Simulation summary

HSE12s predicts that Fr₂ZnCdAs₂ (space group No. 187) (1 + 1 superlattice) has a bulk modulus K of 28 GPa.
PET-OMat-S (machine-learned potential) predicts that Hf₂Ti₂In (space group No. 47) (1 + 1 superlattice) has a bulk modulus K of 98 GPa.
SevenNet-0 (machine-learned potential) gives nickel digermanide (space group No. 225) a bulk modulus K of 100 GPa.
PBEsol predicts that Ru₂BC (space group No. 187) (1 + 1 superlattice) has a bulk modulus K of 355 GPa.
PBEsol gives CuBSeS (space group I212121) (1 + 1 superlattice) a bulk modulus K of 113 GPa.
MACE-MPA-0+D3(BJ) (machine-learned potential) gives CuAgO₃ (space group No. 5) (1 + 1 superlattice) a bulk modulus K of 80 GPa.
PBEsol gives Ga₄Se₄TeS (space group No. 25) (2 + 2 superlattice) a bulk modulus K of 25 GPa.
PET-OMat-S (machine-learned potential) gives LaPrFe2Ge6 (space group Pmn21) (2 + 2 superlattice) a bulk modulus K of 93 GPa.